Simulation summary

Formula & Space group & Case & Theory & Remark & Result \\
\hline
Co(CH2CHCH2)(CO)3* + H* → Co(CO)3* + CH3CHCH2* over the Co/Si-terminated (100) face of CoSi at an initial H coverage of 15.4 nm⁻² & - & 1.56 nm² cell & harmonic transition-state theory on rev-vdW-DF2 & this method missed its lab check on clean surfaces' barriers; an adsorbed state may be short-lived; the barrier may be too low, as DFT didn't follow the whole path; only an estimate, as no saddle converged; may be too fast, as any rise to the separated fragments isn't counted; further bonds break past the saddle & log10 of the forward rate constant in s⁻¹ (200 °C, per site at unit coverages) 5.5; log10 of the forward rate constant in s⁻¹ (300 °C, per site at unit coverages) 7.2; log10 of the forward rate constant in s⁻¹ (400 °C, per site at unit coverages) 8.5 \\
(110) face of GaAs whose topmost Ga atoms each carry one OH and whose topmost As atoms each carry one H & - & gain peak (mostly the antisymmetric deformation of CH3 bonded to Si) in the infrared difference spectrum (after less before, reacting groups only, field normal to the surface, 20 cm-1 line width) of the step O-H* + SiMe3(NMe2) → O-SiMe3* + HNMe2, 1.4 nm² cell & r2SCAN+rVV10 & the product may have lower forms & harmonic wavenumber 1462 cm-1 \\
the reaction Ru(dmpd)* → Ru* + dmpd* on Ru(10-15) precovered with 13.3 O per nm² & - & 1.35 nm² cell, dmpd: 2,4-dimethylpentadienyl & harmonic transition-state theory on rev-vdW-DF2 & this method missed its lab check on clean surfaces' barriers; the layer rearranges into a higher form than its reference, and a lower one may exist; the surface itself rearranges; the search may have missed a lower arrangement of the layer; only an estimate, as no saddle converged & log10 of the backward rate constant in s⁻¹ (300 °C, per site at unit coverages) -6.2 \\
amorphous InGaZnO4 with 6.9 OH per nm² & - & N atom (in C11H24N3Zr; bonded to 2 C and Zr) of reacted ZrCp(NMe2)3 (turned into C11H24N3Zr (with H from the slab, on Ga and O)), coverage 0.86 per nm² & PBEsol ΔSCF on r2SCAN+rVV10 geometries & not checked against measurements; one small patch, and a learned potential made the glass; the surface is metastable, as it has a lower form; other products may be lower & core-level N 1s binding-energy shift (relative to N bonded to 2 C and Zr in gaseous ZrCp(NMe2)3, a mean over 3 such atoms) 0.53 eV \\
aqueous oxidation of the Si-Si bond of SiF3-SiH2CH3 (a cluster model of carbon-doped silicon) by peracetic acid & - & 3 further explicit waters, etchant at 1 mol/L, multistep oxidation & PBE0-D3(BJ)/SMD//B3LYP-D4 & this method missed its lab check & Gibbs energy barrier at 25 °C (largest rise from the reactants or any minimum reached first) 44.2 kJ/mol; log10 of the Eyring rate per bond in s⁻¹ (25 °C, 1 mol/L of etchant) 5.0 \\
rock salt PbSe & Fm-3m & point defect Sb_Se & r2SCAN+rVV10 & - & Bader charge of the Sb atom (defect charge -1) -0.75 e \\
Al & Fm-3m & Sb diffusing by the vacancy mechanism, on Al's site, paired with a vacancy of Al & PBEsol on r2SCAN geometries & not checked against measurements & migration barrier (in all three dimensions) 0.65 eV; top of the highest hop in which the guest moves (above the lowest guest-vacancy pair) 0.35 eV; solute-vacancy binding energy (positive if they attract) 0.31 eV \\
Ag substituted at the Pd position in non-crystalline Pd80Si20 & - & mean over sites & PBEsol on r2SCAN geometries & not checked against measurements; a learned potential made the glass; some hops differ from the host atom's; only 2 sites gave a value; sites were chosen for an easy hop of the host's atom & binding energy to a neighbouring Pd vacancy (positive if they attract) 0.11 eV \\
[Ta(C2H4O2)(OH)4]- (solvent: water) & - & distorted octahedral, singlet, ligand bound by 2 alcohol O; ligand, in any protonation state: ethylene glycol & ωB97M-V/SMD//B3LYP-D4 with no outer waters & - & HOMO energy -9.547 eV; LUMO energy (may be a diffuse state) 0.908 eV; continuum solvation energy -291.6 kJ/mol; dipole moment (about the center of mass) 4.77 D \\
aqueous-phase Si–F scission of Si(OH)3-F by the OH⁻ ion & - & 6 further explicit waters, etchant at 1 mol/L, associative path & ωB97M-V/SMD//B3LYP-D4 & this method missed its lab check & electronic energy of the reactant complex relative to the separated reactants -101.1 kJ/mol; electronic energy of the first transition state relative to the separated reactants (Si-O forms and H transfer) -45.5 kJ/mol; electronic energy of the intermediate relative to the separated reactants (adduct) -107.0 kJ/mol; electronic energy of the second transition state relative to the separated reactants (Si-F breaks) -80.2 kJ/mol; electronic energy of the product complex relative to the separated reactants -113.4 kJ/mol \\
silanol-terminated SiO2(101) in the α-cristobalite structure, αOH = 4.9 OH/nm² (single silanols only) & - & reaction O-GaCl2* + Sb(SiMe3)3 → O-GaCl(Sb(SiMe3)2)* + SiMe3Cl (ligand swap with a co-reactant; following O-H* + GaCl3 → O-GaCl2* + HCl; the grafted Ga is bonded to one O and one OH of the surface), 1.63 nm² cell & HSE06-D3(BJ)//r2SCAN+rVV10 & not checked against measurements & adsorption energy before reaction (negative if bound) -1.71 eV; reaction energy (from the separated reactants to the separated products) -0.62 eV; reaction energy (from the separated reactants to the separated products, at the best site found) -1.08 eV; reaction energy (from the separated reactants to the adsorbed products, before desorption) -1.40 eV; desorption energy of the gaseous product 0.78 eV \\
amorphous In-Ga oxide (In:Ga = 1:5) & - & O atom (bonded to 3 Ga; 3.06 Å from the defect) at an O vacancy (charge +2; the missing O was bonded to 1 In and 2 Ga; nearest metals Ga at 1.9 Å, In at 2.2 Å, Ga at 2.3 Å, Ga at 3.2 Å and Ga at 3.3 Å) & HSE06 on r2SCAN geometries & such values missed their lab check; a learned potential made the glass & quadrupole coupling C_Q of ¹⁷O 5.67 MHz \\
β-Si3N4 (10-10) facet taken from the bare state to a loading of 0.8 adsorbed HBr per nm² & - & 1.32 nm² cell & RPBE//r2SCAN+rVV10 & a rebuilt layer, which a real surface needn't reach & shift of the vacuum level from the unmodified surface (against the potential deep in the slab) -0.15 eV \\
a 5-atom Nb cluster on a free monolayer of MoS2, with one top S in 16 missing & - & lowest form found, unreacted with the surface & PBEsol & the same calculation in r2SCAN+rVV10 missed its lab check; rests on an intact structure that is metastable against reacting with the surface & energy per atom relative to the bulk metal 1.89 eV \\
B_Si + H near the SiO2/Si(001) interface & - & 0.6 Å into the Si from interface 1 & HSE06 & one site in one model & net spin moment (charge state +1) 1 μB; largest Hirshfeld spin of one atom, on Si (charge state +1) 0.51 μB \\
alpha-Al2O3 & R-3c & La_Al–La_Al complex, charge +1, spin 1/2, about C1 symmetry, nucleus: Al with 6 O at 1.80 to 2.01 Å, 1.96 Å from the atom with the most spin & DD-PBE0 on HSE06 geometries & - & quadrupole coupling eQVzz/h of ²⁷Al 4.32 MHz; net spin on the atom (in its Voronoi cell) -0.009 electrons \\
α-AlF3 & - & point defect Mn_i & HSE06 & a lower state may be missing; less sure for a partly filled d or f shell; the host's gap may be too narrow; the guest may have taken a host atom's site; this method missed its lab check & transition level above valence band (+1/-1) 8.70 eV; transition level below conduction band (+1/-1) 1.85 eV \\
clean β-Mo2N(001) & - & etch step *NH + HBr(g) → Br (on 3 Mo) + *NH-H (HBr splitting its H-Br bond; once the site has reacted with 1 HBr), 1.44 nm² cell & r2SCAN+rVV10 & r2SCAN+rVV10's magnetism here may be an artefact; the saddle covers only a later part of the step; the surface is metastable, as it has a lower form & zero-point correction to the activation barrier (from the start of the path) 0.00 eV; zero-point correction to the transition-state energy (relative to the separated reactants) 0.00 eV \\
reaction of TaBr2I3 with HI to form TaBrI4 and HBr in the gas phase & - & - & PBE0-D3(BJ)//ωB97X-D3(BJ) & the same calculation in ωB97M-V missed its lab check on transition metals' reaction enthalpies & reaction enthalpy at 298 K 11.7 kJ/mol \\
chd adsorbed on Mo(110) precovered with 1.1 PhMe per nm² & - & 1.75 nm² cell, chd: 1,3-cyclohexadiene & optB88-vdW//rev-vdW-DF2 & the same calculation in rev-vdW-DF2 missed its lab check on clean surfaces; the clean surface's cell may differ in width & change in adsorption energy from the clean surface (positive if weaker) 0.09 eV \\
tetragonal SrTiO3 & - & vanadium at the Ti position, charge -1, spin 1, about C1 symmetry, nucleus: Ti with 6 O at 1.84 to 2.04 Å, 3.85 Å from the atom with the most spin & HSE06 & some of the distortion may be the host's own & net spin on the atom (in its Voronoi cell) 0.025 electrons; net d spin on the atom (in its PAW sphere) 0.025 electrons \\
Si₂Ge≡Si• centre near the interface of SiO2 on Si0.5Ge0.5(001) pseudomorphically strained to Si & - & 0.8 Å into the Si0.5Ge0.5 from interface 2, total charge 0, reaction: Si• + HF → Si-F + H & RPBE & one path at one site in one model; not checked against measurements & reaction energy from separated reactants to separated products 0.73 eV \\
wurtzite GaN & - & P_N–V_N complex, charge +3, Cs symmetry & r2SCAN & - & mean distance from P to 4 Ga neighbours (for the defect's P) 2.216 Å; net spin moment 0 μB \\
Al3Sc & Pm-3m & unsupported (110) film with a thickness of 1.3 nm, made, 9 atomic layers, both faces Al-terminated, with 4.2 H atoms/nm² adsorbed in an ordered layer on the top face & PBEsol on rescaled r2SCAN geometries & not checked against measurements & adsorption energy per H atom (against ½ H2, negative if bound, without zero-point energy) -0.27 eV \\